First-principles data

tetragonal V2FeCu5 [No. 115] by DFT-PBEsol => net magnetic moment 0.09 μB per atom
Cs2MoF6 [P-3m1] by PBEsol+SOC => net magnetic moment 0.22 μB per atom
tetragonal Cd5CrNi2O8 [No. 123] by DFT-PBEsol => net magnetic moment 0.38 μB per atom
trigonal CoAg3Au3In5 [No. 156] by PBEsol+SOC => net magnetic moment 0.14 μB per atom
cubic NbCoSi [No. 216], with the lattice vectors of MoCoSi by HSEsol => net magnetic moment 0.00 μB per atom
orthorhombic VMnIrRh [No. 47], +4.5% (001) biaxial strain by DFT (LDA) => net magnetic moment 0.32 μB per atom
rhombohedral MgY2Ni9 [No. 160], +1.5% (10-10) biaxial strain by DFT-PBEsol => net magnetic moment 0.13 μB per atom
orthorhombic La4CoPdN4 [No. 65] by DFT (LDA) => net magnetic moment 0.13 μB per atom
orthorhombic FePt2Co [No. 47] by HISS (remark: doubtful: the cell isn't fully relaxed) => net magnetic moment 1.63 μB per atom
tetragonal FeTi2Ga2 [No. 127] by DFT (r2SCAN) (remark: doubtful) => net magnetic moment 0.24 μB per atom
trigonal KCdCrBr6 [No. 149], +1% (0001) biaxial strain by DD-PBE0 => net magnetic moment 0.33 μB per atom
monoclinic Pd4Co3Sn2 [No. 12] by DFT-PBEsol => net magnetic moment 0.55 μB per atom
rhombohedral Co3Al2 [No. 166], [0001] axis strained uniaxially by -1.6% by DFT (r2SCAN) => net magnetic moment 0.67 μB per atom
Zr3Co3Zn2Hg [Amm2], -1.5% biaxial strain in the (001) plane by hybrid DFT (HSE06) => net magnetic moment 0.38 μB per atom
cubic MnRh2S4 [No. 227] by AM05 => net magnetic moment 0.00 μB per atom
rhombohedral KMoBr6 [No. 166] by AM05 => net magnetic moment 0.12 μB per atom
trigonal Ce2AgAuSi2 [No. 156] by DFT-PBEsol => net magnetic moment 0.31 μB per atom
CsRb2MnO4 [I-42m] by rMS-RPBEl => net magnetic moment 0.25 μB per atom
hexagonal ordered Ni3Zn0.5Cd0.5 [No. 187] by DFT (r2SCAN) => net magnetic moment 0.37 μB per atom
TiCo [Pm-3m] by hybrid DFT (HSE06) => net magnetic moment 0.46 μB per atom
Fe3As2O8 [P-1], +1% biaxial strain in the (001) plane by DFT (r2SCAN) => net magnetic moment 0.92 μB per atom
rhombohedral KCrF6 [No. 148], magnetic moments in a 120° spiral by hybrid DFT (HSE06) => net magnetic moment 0.00 μB per atom
cubic Co2NiAl [No. 225] by hybrid DFT (HSE06) => net magnetic moment 0.76 μB per atom
CaEuFe4Si4 [Cmmm], -3% biaxial strain in the (010) plane, other dimensions held by SCAN+rVV10 => net magnetic moment 1.10 μB per atom
tetragonal TiNiCo2 [No. 123] by DFT-PBEsol => net magnetic moment 0.41 μB per atom
orthorhombic Sr4TiCoO8 [No. 65], pressurized to 8 GPa by hybrid DFT (HSE06) => net magnetic moment 0.07 μB per atom
monoclinic Ti2Hf2O7 [No. 12] by MGGAC => net magnetic moment 0.18 μB per atom
gamma′-Co4N by AM05 => net magnetic moment 1.23 μB per atom
cubic Pb2CrWO6 [No. 225] by DFT (r2SCAN) => net magnetic moment 0.20 μB per atom
tetragonal Zn2GeVP4 [No. 82], with the lattice vectors of Zn2GeSiP4 by DFT-PBEsol => net magnetic moment 0.12 μB per atom
tetragonal RuPd3Ge2Si2 [No. 99] by DFT-PBEsol => net magnetic moment 0.06 μB per atom
tetragonal Mg7CuO8 [No. 123] by DFT (r2SCAN) => net magnetic moment 0.06 μB per atom